Compound	Symmetry	Case	Functional	Remark	Result
Bi3FeBa4O12	Im-3m	-	optPBE-vdW	doubtful	density of states within about 0.4 eV of the Fermi level 0.126 states/eV per atom; spin polarisation near the Fermi level -16.29 %
Y8Ge5Te	I-4	Ni substituting for Ge (site 1 of 2), 1 in 10	HSE	-	density of states within about 0.4 eV of the Fermi level 0.490 states/eV per atom
rhombohedral CuLaO3	-	barium at the lanthanum position, 1/8 substitution	HSEsol	-	density of states within about 0.4 eV of the Fermi level 0.156 states/eV per atom
PdRhCa2N	P4/mmm	neutral palladium vacancy, periodic cell with 40 atoms	HSE	doubtful: the average over energy may be far from the value at the Fermi level itself, and can even change the other way	density of states within about 0.4 eV of the Fermi level 0.332 states/eV per atom
B2 InRh	-	zirconium at the indium position, 12.5% Zr doping	MS1	-	density of states within about 0.4 eV of the Fermi level 0.506 states/eV per atom
Ga4CuAg	P4/mmm	lead at the silver position, 1/4 substitution	HSE12	-	density of states within about 0.4 eV of the Fermi level 0.243 states/eV per atom
Ta2V2CN3	P3m1	-	r²SCAN	-	density of states within about 0.4 eV of the Fermi level 0.644 states/eV per atom
Ti3CuZn2	P4/mmm	-	HISS	-	density of states within about 0.4 eV of the Fermi level 0.713 states/eV per atom
ordered Cu3In0.5Ga0.5	P-6m2	neutral copper vacancy (site 1 of 2), periodic cell with 24 atoms	r²SCAN	-	density of states within about 0.4 eV of the Fermi level 0.312 states/eV per atom
Li2PtAl	F-43m	neutral Li-on-Al antisite, 64-atom cell	HSE03	doubtful	density of states within about 0.4 eV of the Fermi level 0.314 states/eV per atom
PtRu	C2/m	zinc at the platinum position, 1/18 substitution	GGA-PBEsol	-	density of states within about 0.4 eV of the Fermi level 0.974 states/eV per atom
Ti7VSi8	Pmmm	Hf substituting for Ti (site 5 of 5), 7.14% Hf	HSE	-	density of states within about 0.4 eV of the Fermi level 0.440 states/eV per atom
Mo2W3Nb2	R-3m	neutral tungsten vacancy (next to 1 Mo, 3 Nb and 4 W), periodic cell with 28 atoms	HISS	-	density of states within about 0.4 eV of the Fermi level 0.476 states/eV per atom
1T-niobium disulphide	-	zinc at the niobium position, 1/9 substitution	r2SCAN+rVV10	-	density of states within about 0.4 eV of the Fermi level 0.425 states/eV per atom
L12 TaRh3	Pm-3m	-	rSCAN	-	density of states within about 0.4 eV of the Fermi level 0.567 states/eV per atom
Co7Nb4Ti2	R3m	tantalum at the titanium position (15-fold site), 1/8 substitution	r2SCAN+rVV10	-	density of states within about 0.4 eV of the Fermi level 1.064 states/eV per atom; spin polarisation near the Fermi level -5.41 %; net spin moment of the cell 36.27 μB; largest spin moment on one atom 1.838 μB